DFT results

Compound & Theory & Remark & Result \\
\hline
P4/nmm LaOBr(001)/P6$_3$/mmc Ru(10$\bar{1}$0) stack & r²SCAN+rVV10 & this method missed its lab check & film k-value (static, out-of-plane) 11.1 \\
R$\bar{3}$m Bi(0001)/Fm$\bar{3}$m InTe(111) stack & r²SCAN+rVV10 & - & ideal work of separation 0.66 J/m^2; shortest interfacial contact distance 3.29 Å; ΔΦ (Bi relative to InTe) -0.19 eV \\
Cd$_{0.875}$Mg$_{0.125}$S$_{0.375}$Se$_{0.625}$–Hg$_{0.0625}$Mg$_{0.9375}$S$_{0.0625}$Se$_{0.9375}$ heterointerface (substrate: InP(001)) & HSE06 + SOC & - & CBO (Hg$_{0.0625}$Mg$_{0.9375}$S$_{0.0625}$Se$_{0.9375}$ − Cd$_{0.875}$Mg$_{0.125}$S$_{0.375}$Se$_{0.625}$) 0.924 eV; VBO (Cd$_{0.875}$Mg$_{0.125}$S$_{0.375}$Se$_{0.625}$ − Hg$_{0.0625}$Mg$_{0.9375}$S$_{0.0625}$Se$_{0.9375}$) 0.423 eV; calculated E$_g$(Cd$_{0.875}$Mg$_{0.125}$S$_{0.375}$Se$_{0.625}$) 1.779 eV; calculated E$_g$(Hg$_{0.0625}$Mg$_{0.9375}$S$_{0.0625}$Se$_{0.9375}$) 3.125 eV \\
CoSi2 on O-terminated diamond(001) & r²SCAN with HSE06 band edges & this method failed its lab check & Schottky barrier Φ$_n$ 3.18 eV; Schottky barrier Φ$_p$ 2.11 eV \\
amorphous Sr$_{0.7}$P$_{0.3}$O$_{0.88}$N$_{0.38}$/GaN insulator-semiconductor interface & r²SCAN & a learned potential made the glass & mass density of the insulator 3.797 g cm⁻³; insulator's high-frequency relative permittivity ε$_∞$ 3.137 \\
Pca2$_1$ ZrO$_2$(100)/R$\bar{3}$c RhF$_3$(01$\bar{1}$2) heterostructure & r²SCAN+rVV10 with HSE06 band edges & - & VBO (ZrO$_2$ − RhF$_3$) 0.12 eV; CBO (ZrO$_2$ − RhF$_3$) 2.41 eV \\
Imma MgB$_7$(011)/P3$_1$21 Te(10$\bar{1}$0) stack & r²SCAN+rVV10 & - & ideal work of separation 1.65 J/m^2; shortest interfacial contact distance 2.24 Å; potential step due to the interface dipole 0.76 eV \\
Fd$\bar{3}$m MgAl$_2$O$_4$(110)/Pnma Na$_2$S$_5$(110) heterostructure & r²SCAN+rVV10 with HSE06 band edges & - & VBO (MgAl$_2$O$_4$ − Na$_2$S$_5$) -1.99 eV; CBO (MgAl$_2$O$_4$ − Na$_2$S$_5$) 2.50 eV \\